DFT results

The initial uptake of tricarbonyl(trimethylenemethane)ruthenium after the inhibitor 1,3-dimethylimidazol-2-ylidene (100 Pa; a layer with a one-molecule gap in each cell wherever it stays, which leaves SiO2 with none) on bare Ru(0001) versus amorphous SiO2 with 4.1 OH per nm² (precursor at 10 Pa) was studied in transition-state theory on r2SCAN+rVV10 (no better than guessing on published processes) (remark: this method missed its lab check on sticking probabilities; first steps on ideal surfaces, not a film's selectivity; one patch of a glass that a learned potential made; the limits are for a further step that takes 1 s or no time; the reference surface relaxed to a lower form; the slab has a lower form; this approach missed its lab check on selectivity; uptake on Ru(0001) is rough; uptake on SiO2 may be too high), where its lower limit of log10 of the uptake rate on Ru(0001) over that on SiO2 (250 °C) equals 2.3, its lower limit of log10 of the uptake rate on Ru(0001) over that on SiO2 (350 °C) equals 2.0, its upper limit of log10 of the uptake rate on Ru(0001) over that on SiO2 (250 °C) equals 3.8 and its upper limit of log10 of the uptake rate on Ru(0001) over that on SiO2 (350 °C) equals 5.3.